Computed values

Calculations on the (0001) facet of Mg12Zn7Al2 (P3) with the study of adsorption in HSE06 (starting from r2SCAN's structures) yield an adsorption energy of OH by HSE06 of -1.47 eV, an adsorption energy of Cl by HSE06 of -1.64 eV and an adsorption energy of Cl less that of OH by HSE06 of -0.17 eV. Calculations on the (110) facet of Ga7AlO12 (P-1) with the study of adsorption in HSE06 (starting from r2SCAN's structures) yield an adsorption energy of OH by HSE06 of 2.30 eV. Calculations on the (100) facet of orthorhombic lutetium molybdate with the study of adsorption in HSE06 (starting from r2SCAN's structures) yield an adsorption energy of OH by HSE06 of 2.22 eV. With the study of adsorption in HSE06 (starting from r2SCAN's structures), we obtain for the (100) surface of monoclinic GaAlO3 (C2/m) an adsorption energy of OH by HSE06 of 2.29 eV. With the study of adsorption in HSE06 (starting from r2SCAN's structures), we obtain for the (0001) facet of Ni5Sb4O15 (P-3) (slab: large) an adsorption energy of OH by HSE06 of 1.44 eV. Calculations on the (100) facet of Fe2Mo3O12 (iron(III) molybdate) (Ia-3d) with the study of adsorption in HSE06 (starting from r2SCAN's structures) yield an adsorption energy of OH by HSE06 of 2.15 eV. With the study of adsorption in HSE06 (starting from r2SCAN's structures), we obtain for the (001) facet of perovskite calcium metastannate (slab: large) an adsorption energy of OH by HSE06 of 1.11 eV. With the study of adsorption in HSE06 (starting from r2SCAN's structures), we obtain for the (10-14) facet of calcite-type aluminium orthoborate (R-3c) (slab: large) an adsorption energy of OH by HSE06 of 2.21 eV. Calculations on the (101) facet of LaMg2Zn4 (I4/mmm) with the study of adsorption in HSE06 (starting from r2SCAN's structures) yield an adsorption energy of OH by HSE06 of -1.55 eV, an adsorption energy of Cl by HSE06 of -2.18 eV and an adsorption energy of Cl less that of OH by HSE06 of -0.64 eV. With the study of adsorption in HSE06 (starting from r2SCAN's structures), we obtain for the (010) surface of CuZnGeO4 (P21/c) an adsorption energy of OH by HSE06 of 1.56 eV. With the study of adsorption in HSE06 (starting from r2SCAN's structures), we obtain for the (001) facet of NaLiBi2O6 (P-1) (slab: large) an adsorption energy of OH by HSE06 of 2.58 eV. With the study of adsorption in HSE06 (starting from r2SCAN's structures), we obtain for the (110) facet of minium (lead tetroxide) an adsorption energy of OH by HSE06 of 1.99 eV.